Calculated properties

* reduced-density amorphous InGaZnO4 (ρ = 5.24 g cm⁻³), O atom (neighbours Zn at 2.12 Å (which has 4 O), In at 2.12 Å (5 O), In at 2.16 Å (3 O), Zn at 2.27 Å (4 O); 2.98 Å from the defect) at an O vacancy holding one H (charge 0; as H on metal; the missing O was bonded to 1 In, 1 Ga and 1 Zn; nearest metals In at 1.5 Å, Ga at 1.8 Å, Zn at 2.2 Å, Zn at 3.4 Å and Zn at 3.5 Å): r2SCAN (remark: not checked against measurements; a learned potential made the glass; this form is never the stable one in HSE06) isotropic ¹⁷O hyperfine coupling -55.3 MHz, principal ¹⁷O hyperfine value (smallest in size) -47.7 MHz, principal ¹⁷O hyperfine value (middle in size) -48.2 MHz, principal ¹⁷O hyperfine value (largest in size) -69.9 MHz